Calculated properties

crystal  symmetry  system  theory  result
tetragonal Ag2CuAsTe4  #121  -  r2SCAN+rVV10  net magnetic moment μ 0.00 μB per atom
tetragonal NdMn4Al8  #139  (110) face  r2SCAN meta-GGA  surface energy per unit area 1.62 J/m2
CuCr2Te4  Fd-3m  -  r2SCAN meta-GGA  bandwidth of hyperbolic dispersion 0.00 eV; metric chroma (C*) 3; color coordinate L* 68; CIELAB a* -3; b* component in CIE L*a*b* color space -1; lowest plasma energy Ep over electric-field directions 2.57 eV
Rb2Cd3In  Pmma  -  r2SCAN meta-GGA  vF (rms) 5.80 10⁵ m/s; ωp (E ∥ a) 3.66 eV; plasma frequency along the b axis 2.90 eV; plasma frequency along the c axis 3.02 eV